Simulation summary

minium (Pb$_{3}$O$_{4}$)
functional: DD-r²SCANH with spin-orbit coupling
calculated energy gap: 2.59 eV
observed: band gap = 2.14 eV (red lead)

B2 ZnSc
functional: r²SCAN
G-modulus: 50 GPa
Young's modulus of elasticity: 126 GPa